{"formula": "MnGa2O4(110)", "sg": "C2/m, #12", "case": "thickness t = 11.5 Å", "xc": "r2SCAN", "remark": "not the ground state", "electron affinity χ [eV]": 3.82}
{"formula": "WO2Cl2", "sg": "Cc, #9", "case": "nanosheet, number of layers: 1", "xc": "LDA", "electron affinity χ [eV]": 5.90}
{"formula": "CaSn2S5", "sg": "Pmmn, #59", "case": "nanosheet, 3 layers thick", "xc": "r2SCAN+D3(BJ)", "electron affinity χ [eV]": 4.94}
{"formula": "ZnMoO4", "case": "nanosheet", "xc": "r2SCAN", "electron affinity χ [eV]": 4.60}
{"formula": "InGa2AlSe6(110)", "sg": "C2/c, #15", "case": "thickness t = 8.4 Å", "xc": "r2SCAN", "electron affinity χ [eV]": 4.35}
{"formula": "Mg2CdZnO4", "sg": "Cm", "case": "(010) surface, 5.0 Å film", "xc": "r2SCAN", "electron affinity χ [eV]": 3.53}
{"formula": "Cs3Rb2I5", "case": "film with its surfaces parallel to the (100) planes, slab thickness ca. 8 Å, Miller indices {211} in the underlying cubic lattice, K substitution at the outermost Cs positions", "xc": "PBEsol", "electron affinity χ [eV]": 2.24}
{"formula": "Cu2CdGeS3Se", "sg": "Cm", "case": "(010) surface, 11.7 Å film", "xc": "LDA", "electron affinity χ [eV]": 4.83}
{"formula": "CdNiF4(100)", "sg": "Cmmm, #65", "case": "thickness t = 10.4 Å", "xc": "LDA+U", "electron affinity χ [eV]": 5.88}
{"formula": "B2PSb(11-20)", "sg": "R3m, #160", "case": "thickness t = 3.5 Å", "xc": "r2SCAN", "electron affinity χ [eV]": 4.13}
{"formula": "ZrSnS4", "sg": "C2/m, #12", "case": "nanosheet, 2 layers thick", "xc": "HSE06+D3(BJ)", "electron affinity χ [eV]": 5.18}
{"formula": "Bi2Se2Te", "sg": "R3m, #160", "case": "nanosheet, number of layers: 1", "xc": "HISS", "remark": "doubtful", "electron affinity χ [eV]": 4.42}
{"formula": "SnGe4SSe4(11-20)", "sg": "R3m, #160", "case": "thickness t = 3.9 Å", "xc": "r2SCAN", "electron affinity χ [eV]": 3.80}
{"formula": "SnGe5(001)", "sg": "P2_1/m, #11", "case": "10.1 Å thick hydrogen-passivated film", "xc": "HSE06", "electron affinity χ [eV]": 4.10}
{"formula": "TbAgTe2(001)", "sg": "P-42_1m, #113", "case": "thickness t = 9.4 Å", "xc": "HSE06", "remark": "not the ground state", "electron affinity χ [eV]": 3.48}
{"formula": "KCuTe(11-20)", "sg": "P-6m2, #187", "case": "thickness t = 11.0 Å", "xc": "HISS", "electron affinity χ [eV]": 2.26}
{"formula": "InGa4AlSb6(010)", "sg": "Cm, #8", "case": "thickness t = 13.1 Å", "xc": "r2SCAN+D4", "electron affinity χ [eV]": 3.90}
{"formula": "CdHg2Zn2Te5", "sg": "R3m", "case": "(010) surface, 6.7 Å film", "xc": "r2SCAN", "electron affinity χ [eV]": 3.82}
{"formula": "RbLiGeF6(11-20)", "sg": "P312, #149", "case": "thickness t = 10.4 Å", "xc": "HSE06", "electron affinity χ [eV]": 2.60}
{"formula": "wolframite-type MgMoO4(001)", "case": "thickness t = 7.3 Å", "xc": "LDA", "electron affinity χ [eV]": 4.96}
{"formula": "beta-RbCrCl3(110)", "case": "thickness t = 12.0 Å", "xc": "HSE06", "remark": "not the ground state", "electron affinity χ [eV]": 1.90}
{"formula": "Hf2S3Te", "sg": "C2/m, #12", "case": "nanosheet, number of layers: 1", "xc": "r2SCAN", "remark": "doubtful", "electron affinity χ [eV]": 4.98}
{"formula": "NiS2", "case": "nanosheet", "xc": "PBEsol", "electron affinity χ [eV]": 4.44}
{"formula": "Bi5SbS2Te7", "sg": "Cm, #8", "case": "nanosheet, number of layers: 1", "xc": "LDA", "electron affinity χ [eV]": 4.69}
{"formula": "SiO2", "case": "film with its surfaces parallel to the (10-11) planes, thickness: approx. 14 Å", "xc": "WC", "electron affinity χ [eV]": 4.44}
{"formula": "Cu2SiS3(110)", "sg": "Cmc2_1, #36", "case": "thickness t = 16.3 Å", "xc": "HISS", "electron affinity χ [eV]": 3.46}
{"formula": "Pb2STe", "sg": "R3m", "case": "(11-20) surface, 10.6 Å film", "xc": "r2SCAN+rVV10+SOC", "electron affinity χ [eV]": 3.71}
{"formula": "CuSO4", "case": "sheet", "xc": "r2SCAN", "electron affinity χ [eV]": 6.53}
{"formula": "Na6AsBi(11-20)", "sg": "P-6m2, #187", "case": "thickness t = 10.5 Å", "xc": "PBEsol", "electron affinity χ [eV]": 3.18}
{"formula": "Y2CBr2", "sg": "R-3m, #166", "case": "nanosheet, 3 layers thick", "xc": "HSE06+D3", "electron affinity χ [eV]": 4.57}
{"formula": "BaZnP(010)", "sg": "C2/m, #12", "case": "thickness t = 12.5 Å", "xc": "HSEsol+SOC", "remark": "doubtful: this k-mesh is coarse for a metal", "electron affinity χ [eV]": 2.43}
{"formula": "BaSnS3", "sg": "Pnma", "case": "(001) surface, 14.5 Å film", "xc": "MS0", "electron affinity χ [eV]": 3.47}